infinite-layer BaCuO2, oxygen-site fluorine (F_{O}), 1 of 16 replaced by HSE06 hybrid DFT => electronic density of states near the Fermi level (within about 0.4 eV) 0.133 states/eV per atom
Fe3Co4NiB4 [Cmm2], Zn substituting for Fe (next to 4 B, 8 Co, 1 Fe and 2 Ni), 1 in 9 by HSE06 hybrid DFT => electronic density of states near the Fermi level (within about 0.4 eV) 0.228 states/eV per atom, electron spin polarization in an energy window around E_F -2.89 %, total spin magnetic moment of the cell 38.81 Bohr magnetons, maximum site-projected spin moment 2.940 Bohr magnetons
trigonal Pd6SiSb2 [P31m], antimony-site bismuth (Bi_{Sb}), 1 of 12 replaced by r2SCAN meta-GGA => electronic density of states near the Fermi level (within about 0.4 eV) 0.324 states/eV per atom
tetragonal Pt4CoCuAl6 [I4/mmm] by AM05 => electronic density of states near the Fermi level (within about 0.4 eV) 0.359 states/eV per atom
A15 Mo3Sn, molybdenum-site aluminum (Al_{Mo}), 1 of 24 replaced by r2SCAN meta-GGA => electronic density of states near the Fermi level (within about 0.4 eV) 0.546 states/eV per atom
monoclinic NbTi5C6 [P2/m], carbon-site oxygen (O_{C}) (site 2 of 4), 1 of 24 replaced by HSE06 hybrid DFT => electronic density of states near the Fermi level (within about 0.4 eV) 0.174 states/eV per atom
orthorhombic Ta13W3 [Amm2], neutral hydrogen interstitial defect (H_{i}), 32-atom simulation cell by r2SCAN meta-GGA => electronic density of states near the Fermi level (within about 0.4 eV) 1.029 states/eV per atom
hexagonal Pt2Si3 [P63/mmc], silicon-site rhodium (Rh_{Si}) (6-fold site), 4.17% Rh substitution by r2SCAN meta-GGA => electronic density of states near the Fermi level (within about 0.4 eV) 0.277 states/eV per atom